AgCu3Pt in R3m, same cell size and shape as NiAgCu3 by DFT (PBEsol) (remark: without LO-TO splitting) → ω_max(Γ) 301 cm-1
ordered SrAuAs0.75P0.25 in Imm2 by DFT (PBEsol) → isotropic shear modulus μ (Hill approximation) 21.78 GPa, E_Hill 56.05 GPa, Γ-point frequency of the computational cell's topmost phonon branch 309.4 cm-1, ΔH_mix relative to SrAuP (Cmc21) and SrAuAs (Cmc21) 0.874 meV per atom, νH 0.287, polycrystalline longitudinal sound velocity 3.065 km s⁻¹
Sc2Te in I4/mmm, +3% (001) biaxial strain, out-of-plane dimension fixed by DFT (PBEsol) → mean density of states in a window of roughly ±0.2 eV centred on EF 1.056 states/eV per atom, energy relative to the unstrained structure 19.90 meV per atom, mean in-plane stress σ∥ (positive = tensile) 4.444 GPa
AlSe in Fm-3m by DFT-LDA → V/N 19.4 Å3/atom
HgGa4P4S in R3m by HSE06 hybrid DFT → formation energy from the elements -0.47 eV/atom
AuPd2Sn2 in P-3m1 by AM05 → formation energy from the elements -0.41 eV/atom
MoRuTiV in F-43m, same cell size and shape as TiVMoCo by DFT (PBEsol) → room-temperature resistivity 10.3 micro-ohm cm
Sr2ZnAsSb in P21/m by HSE06 hybrid DFT → theoretical band gap 1.01 eV
PdRuZr4 in P4/mmm by DFT (PBEsol) → bulk modulus 142 GPa
As2SSc3 in Immm, -1% (100) biaxial strain by PET-MAD-S 1.6 (machine-learned potential) (remark: without LO-TO splitting) → ω_max(Γ) 280 cm-1
Al4CdSb4Se in R3m by SevenNet-l3i5 (machine-learned potential) → bulk modulus 44 GPa
ordered Ba0.5Ca0.5HfO3 in Imm2, same cell size and shape as SrCaHf2O6 by r2SCAN meta-GGA → ⟨dNN⟩ 2.139 angstrom, avg. NN distance at the Ba site (5 neighbors) 2.691 angstrom